Simulation summary

Sc3InGa2N6 (Cm, No. 8) was studied in BLYP, where its mh* (harmonic average over directions) equals 0.616 m_e.

Within DFT (r2SCAN), In4Ga2Al2Sb3As5 (Amm2, No. 38) (remark: doubtful: it includes the strain energy of another functional's geometry) is found to have a formation enthalpy of -0.35 eV per atom.